Computed values

Within r²SCAN, thallium pertechnetate in I41/amd is found to have an E_f of -1.44 eV per atom.
Within r²SCAN, LaOs2P2 in I4/mmm is found to have an E_f of -0.88 eV per atom.
Within HSE06, NaKB2O4 in P21/m is found to have an E_f of -2.31 eV per atom.
double perovskite TiNiLa2O6 was studied in r2SCAN+U, where its E_f equals -3.25 eV per atom.